Computed values

amorphous In-Zn oxide (In:Zn = 1:5), O atom (of a hydroxyl; neighbours Zn at 1.96 Å (which has 4 O), Zn at 1.97 Å (4 O); H at 0.967 Å; 0.97 Å from the defect) at interstitial H (charge -1; as a hydroxyl; nearest metals Zn at 2.4 Å, Zn at 2.4 Å, Zn at 2.6 Å, Zn at 2.8 Å and Zn at 2.9 Å) by LAK on r2SCAN geometries (remark: such values missed their lab check; a learned potential made the glass; it may ionize in a larger cell; metals trap two of the electrons, and in HSE06 such forms are almost never as stable as charge +1; includes a lasting rearrangement of the glass) → quadrupole coupling C_Q of ¹⁷O -7.35 MHz, field-gradient asymmetry η 0.26
low-density amorphous structure of InGaZnO4 at 5.24 grams per cubic centimetre, Ga atom (bonded to 5 O at 1.87 to 2.22 Å), defect-free, quenched sample 6 by LAK on r2SCAN geometries (remark: such values missed their lab check; a learned potential made the glass) → quadrupole coupling C_Q of ⁷¹Ga -21.4 MHz
unpassivated silicon (100) in the p(2×2) tilted-dimer structure, C atom (in C3H9Si; bonded to 3 H and Si; one of 3 alike) of the adsorbed product of the step SiMe3Cl → SiMe3* + Cl*, coverage 0.85 per nm² by r2SCAN ΔSCF on r2SCAN+rVV10 geometries (remark: its lab check passed, but had no case like this; the product may have lower forms) → core-level C 1s binding energy (from the vacuum level of the adsorbate-free surface, calibrated to one measured line) 289.00 eV
wurtzite Al0.75Sc0.25N with Y on 8.33% of the cation sites, (0001) film at +2% biaxial strain, one quasi-random Al32Sc12Y4N48 cell by r2SCAN+rVV10 → effective coordination number of N 3.7, mean bond length of N 1.967 Å
anatase TiO2 with 1 Mg_Ti + 1 Mg_i per 16 f.u., lowest arrangement found, stress-free, space group Pmm2, the ideal anatase cell's axes a ≤ b by r2SCAN+rVV10 (remark: not checked against measurements; includes local shifts around the defects) → mean polar displacement of Ti along a 0.000 Å, mean polar displacement of Ti along b 0.000 Å, mean polar displacement of Ti along c 0.004 Å
RhAl(110)/α-quartz SiO2(0001) CSL heterointerface (O-terminated SiO2) with interstitial N, one solute atom per 1.25 nm², matched at 10:6 surface cells, rotated by 0°, SiO2 strained by 0.9% and -1.1% by DFT (PBEsol) (remark: not checked against measurements; an idealized interface, with no sites tried inside the SiO2; the partner has distorted) → segregation energy from an interstitial site in bulk RhAl (negative if bound) (most stable site) -3.26 eV
am-HfO2 with 6.7 F per nm² of surface, reaction HfI* + F* + SiI4(g) → HfI2* + SiFI3(g) at a top Hf atom (originally bonded to 5 F and 1 O), 1.19 nm² cell by RPBE//r2SCAN+rVV10 (remark: not checked against measurements; a state may be metastable; one patch of a glass that a learned potential made; the surface is metastable, as it has a lower form) → reaction energy of the ligand's uptake 0.03 eV
bare TiN(100), reaction [C4H12NSi]* + Hf(NMe2)4 → NMe2* + [C4H12NSi]Hf(NMe2)3* (Hf(NMe2)4 = tetrakis(dimethylamido)hafnium) at a full inhibitor layer of bis(dimethylamino)dimethylsilane (bound by SiMe2(NMe2)2 → SiC4H12N* + C2H6N*; 1.1 per nm²), 1.78 nm² cell by r2SCAN+rVV10 (remark: an unconfirmed saddle; other bonds change too) → Bader charge of the reacting Ti atom at the transition state 1.90 e, Bader charge of the reacting Hf atom at the transition state 2.40 e
In2O3 with an amorphous structure, O atom (bonded to 4 In; 3.69 Å from the defect) at an O vacancy holding two H (charge +2; as one H on metal and a hydroxyl; the missing O was bonded to 4 In; nearest metals In at 1.9 Å, In at 2.2 Å, In at 2.3 Å, In at 2.5 Å and In at 3.7 Å) by HSE06 on r2SCAN geometries (remark: such values missed their lab check; a learned potential made the glass) → quadrupole coupling C_Q of ¹⁷O 2.54 MHz
gaseous TiCp(NMe2)⁻, quartet, anion of: (cyclopentadienyl)(dimethylamido)titanium by r2SCAN-D4//ωB97X-D3(BJ) (remark: the doublet is spin-contaminated, so the true gap may differ much; a ground state's spin is unsure; more diffuse functions might bind the anion more) → electronic energy of the doublet relative to the quartet 0.17 eV
trimolybdenum silicide (Pm-3n), free-standing [100] nanowire (d = 0.48 nm), 6 atoms per repeat, as Mo4Si2 by PBEsol + non-self-consistent spin-orbit coupling on rescaled r2SCAN geometries → density of states at the Fermi level (broadened, with the Fermi level inside its gap) 0.0218 states/(eV atom)
Cu (Fm-3m), under a constant hydrostatic pressure of 8 GPa, in tension along [111], other stresses relaxed, stress and strain counted from the hydrostatic state by r2SCAN meta-GGA → true tensile stress (at 1% tensile strain) 2.74 GPa, true tensile stress (at 2.5% tensile strain) 6.65 GPa, true tensile stress (at 5% tensile strain) 12.5 GPa, true tensile stress (at 7.5% tensile strain) 17.6 GPa, true tensile stress (at 10% tensile strain) 21.8 GPa